Computed values

DFT-r2SCAN run on ErLiSe₂ (R3̄m, no. 166) finished: max. phonon frequency = 320 1/cm, highest long-wavelength LO phonon frequency ωLO = 319 1/cm, phonon band center = 140 1/cm, TD derived from the average phonon frequency = 269 K, largest gap in the phonon spectrum = 0 1/cm, zero-point energy (ZPE) = 26.1 meV/atom
DFT-r2SCAN run on PdCa₂O₄ (Pbam, no. 55), at T = 300 K finished: κL along a in a single 100 nm grain = 5.8 W/(m·K), lattice thermal conductivity along the b axis within a single 100 nm grain = 5.7 W/(m·K), grain-interior phonon thermal conductivity parallel to c at 100 nm grain size = 17 W/(m·K)
HSE06 with spin–orbit coupling run on CuP₁₀ (P1̄, no. 2) finished: intrinsic Seebeck coefficient at 900 K with DOS scattering = -436 uV/K
DFT-r2SCAN run on cristobalite-type BPO4 (I-4), at 300 K finished: phonon thermal conductivity along the a axis = 55 W/(m·K), lattice thermal conductivity κl in the b direction = 55 W/(m·K), κL along c = 48 W/(m·K)
r2SCAN with spin–orbit coupling run on TiBa₂OF₆ (Cc, no. 9), electrons (remark: The electrons are so heavy that they may hop rather than move in bands, which the calculation assumes) finished: 900 K Seebeck coefficient when doped to 1e+18 carriers per cubic centimeter = -990 uV/K, 900 K Seebeck coefficient when doped to 1e+19 carriers per cubic centimeter = -791 uV/K, 900 K Seebeck coefficient when doped to 1e+20 carriers per cubic centimeter = -593 uV/K, 900 K Seebeck coefficient when doped to 1e+21 carriers per cubic centimeter = -393 uV/K
DFT-r2SCAN run on Ga₂Y₂Te (R3̄m, no. 166) finished: superconducting Tc (mu* = 0.10) = 0.00 K, superconducting Tc (mu* = 0.16) = 0.00 K
DFT-r2SCAN run on R-niobium pentoxide (C2/m, no. 12), at T = 600 K finished: phonon thermal conductivity along the a axis = 3.7 W/(m·K), lattice thermal conductivity κl in the b direction = 5.3 W/(m·K), κL along c = 5.4 W/(m·K)
DFT-r2SCAN run on Ba3Pb2(BO3)3Br (C2221) finished: elastic constant C11 = 75.9 GPa, elastic constant C12 = 31.4 GPa, elastic constant C13 = 43.5 GPa, elastic constant C22 = 84.6 GPa, elastic constant C23 = 38.9 GPa, elastic constant C33 = 87.4 GPa
r2SCAN+rVV10 run on AsO₂ (arsenic dioxide) (P1̄, no. 2), at T = 300 K finished: ω at 50% κph accumulation (100 nm grains) = 62 1/cm, ω at 90% κph accumulation (100 nm grains) = 226 1/cm
DFT-r2SCAN run on PtSr₄O₆ (R3̄c, no. 167) finished: heat capacity per unit mass at constant volume and 298 K = 0.359 kJ/(kg K)
r2SCAN with spin–orbit coupling run on CaZnOS (calcium zinc oxysulfide) (P6₃mc, no. 186), electrons finished: 300 K Seebeck coefficient when doped to 1e+18 carriers per cubic centimeter = -334 uV/K, 300 K Seebeck coefficient when doped to 1e+19 carriers per cubic centimeter = -152 uV/K, 300 K Seebeck coefficient when doped to 1e+20 carriers per cubic centimeter = -43 uV/K
PBEsol on HSE06 bands run on wurtzite zinc selenide (P6₃mc, no. 186), electrons finished: carrier drift mobility in the a direction at 300 K = 740 cm² V⁻¹ s⁻¹, carrier drift mobility in the c direction at 300 K = 840 cm² V⁻¹ s⁻¹
DFT-r2SCAN run on Mg2HgCdS4 (I-42m) (remark: signs depend on the cell's orientation) finished: electro-optic coefficient r41 = 4.30 pm/V, electro-optic coefficient r63 = 3.48 pm/V
HSE06 with spin–orbit coupling run on Sr₃Ge₂B₆O₁₆ (P1̄, no. 2), holes (remark: The holes are so heavy that they may hop rather than move in bands, which the calculation assumes) finished: 300 K Seebeck coefficient when doped to 1e+18 carriers per cubic centimeter = 740 uV/K, 300 K Seebeck coefficient when doped to 1e+19 carriers per cubic centimeter = 542 uV/K, 300 K Seebeck coefficient when doped to 1e+20 carriers per cubic centimeter = 344 uV/K, 300 K Seebeck coefficient when doped to 1e+21 carriers per cubic centimeter = 150 uV/K
DFT-r2SCAN run on AuAgSr₂O₄ (C2/m, no. 12), at T = 600 K finished: ω at 50% κph accumulation (100 nm grains) = 68 1/cm, ω at 90% κph accumulation (100 nm grains) = 310 1/cm
r2SCAN with spin–orbit coupling run on Na₂S·5H₂O (Cmcm, no. 63), electrons finished: 600 K Seebeck coefficient when doped to 1e+18 carriers per cubic centimeter = -475 uV/K, 600 K Seebeck coefficient when doped to 1e+19 carriers per cubic centimeter = -280 uV/K, 600 K Seebeck coefficient when doped to 1e+20 carriers per cubic centimeter = -111 uV/K
r2SCAN with spin–orbit coupling run on Hf₃Ba₂O₈ (C2/m, no. 12), electrons finished: 900 K Seebeck coefficient when doped to 1e+18 carriers per cubic centimeter = -727 uV/K, 900 K Seebeck coefficient when doped to 1e+19 carriers per cubic centimeter = -529 uV/K, 900 K Seebeck coefficient when doped to 1e+20 carriers per cubic centimeter = -334 uV/K, 900 K Seebeck coefficient when doped to 1e+21 carriers per cubic centimeter = -155 uV/K
DFT-r2SCAN run on AgCr2Se4 (Fd-3m) finished: vibrational free energy at 50 K = 29 meV/atom, vibrational free energy at 100 K = 24 meV/atom, vibrational free energy at 200 K = 4 meV/atom, vibrational free energy at 298 K = -28 meV/atom, vibrational free energy at 600 K = -167 meV/atom, vibrational free energy at 1000 K = -412 meV/atom
PBEsol+U run on IrCuF₆ (P1̄, no. 2) finished: frequency of the most intense IR-active phonon = 556 1/cm, intensity of the strongest infrared line = 588 km/mol, total infrared intensity = 2090 km/mol, highest longitudinal-optic (LO) polar mode frequency = 642 1/cm
r2SCAN+rVV10 run on Ca₂PI (R3̄m, no. 166), at T = 600 K finished: cubic-to-harmonic force ratio in percent at classical thermal displacements = 26, percentage contribution of four-phonon processes to the scattering of heat-carrying phonons = 20, off-diagonal contribution to lattice thermal conductivity in percent = 7
DFT-r2SCAN run on BiGdSr₂O₆ (P2₁/c, no. 14), at T = 600 K finished: median free path ℓ of the phonons that carry heat = 17 nm, thermal-conductivity-weighted median phonon group velocity = 2.7 km s⁻¹, median lifetime of the phonons responsible for heat conduction = 5.2 ps
DFT-r2SCAN run on BaGeTeO₆ (P6̄c2, no. 188) finished: Kurtz–Perry effective second-harmonic generation coefficient dKP = 0.89 pm/V, d_max for E(2ω) ∥ E(ω) = 1.30 pm/V, Miller δ = 0.078 pm/V
r2SCAN+rVV10 run on ordered Mg₀.₇₅Cd₀.₂₅Te (P4̄m2, no. 115) finished: 1D u_rms(Mg) at 298 K = 0.141 Å, 1D u_rms(Cd) at 298 K = 0.151 Å, 1D u_rms(Te) at 298 K = 0.130 Å
r2SCAN with spin–orbit coupling run on ZnYPO (R3̄m, no. 166), electrons finished: maximum power factor per unit relaxation time (PF/τ) at 300 K = 20 ×10¹⁰ W/(m K² s), maximum power factor per unit relaxation time (PF/τ) at 600 K = 51 ×10¹⁰ W/(m K² s), maximum power factor per unit relaxation time (PF/τ) at 900 K = 73 ×10¹⁰ W/(m K² s)